First-principles data

When W(CO)6 on a fluorinated bixbyite In2O3(111) slab with 3.4 F in bridging sites per nm² (coverage 0.56 per nm², intact) is calculated with ωB97M-V//r²SCAN+rVV10 (remark: not checked against measurements), the E_ads (negative for stable adsorption) is -0.74 eV.